1. orthorhombic Rb2TlI3 (Immm, No. 71), +1.5% (001) biaxial strain: DFT (r2SCAN) (remark: without LO-TO splitting) ω_max(Γ) 78 1/cm
2. C40 VSi2, under uniaxial strain of -2.4% in the [11-20] direction: DFT (r2SCAN) lowest zone-center optical phonon frequency (negative if imaginary) 157.7 1/cm